First-principles data

| Crystal | Symmetry | Case | Functional | Result |
|---|---|---|---|---|
| MgY$_{2}$Ni$_{9}$ | C2/m | - | PBEsol | electronic density of states near the Fermi level (within about 0.4 eV) 0.980 states/eV per atom; spin polarization near the Fermi level -19.65 %; largest single-site spin moment (m$_{max}$) 0.320 Bohr magnetons |
| Pt$_{9}$ZnSn$_{2}$ | P4/mmm | Bi$_{Sn}$ defect, substituted fraction x = 1/8 | optB88-vdW | electronic density of states near the Fermi level (within about 0.4 eV) 0.514 states/eV per atom |
| L12 Pt$_{3}$Ag | - | - | r²SCAN+SOC | electronic density of states near the Fermi level (within about 0.4 eV) 0.853 states/eV per atom |
| VPdNi$_{4}$ | F$\bar{4}$3m | N$_{i}^{0}$ defect, 24 atoms/cell | r²SCAN+SOC | electronic density of states near the Fermi level (within about 0.4 eV) 0.963 states/eV per atom |
| Ti$_{2}$TaNbC$_{4}$ | Pmmm | Nb$_{Ta}^{0}$ defect, 32 atoms/cell | HSE06 | electronic density of states near the Fermi level (within about 0.4 eV) 0.211 states/eV per atom |
| Pd$_{12}$In$_{3}$Sb | P4/mmm | H$_{i}^{0}$ defect, 32 atoms/cell | PBEsol | electronic density of states near the Fermi level (within about 0.4 eV) 0.575 states/eV per atom |
| HfTiNi$_{2}$Ge$_{4}$ | P4mm | - | HSE06 | electronic density of states near the Fermi level (within about 0.4 eV) 0.443 states/eV per atom |
| Ti$_{5}$TaIr$_{2}$ | P$\bar{4}$m2 | - | MS1 | electronic density of states near the Fermi level (within about 0.4 eV) 1.113 states/eV per atom |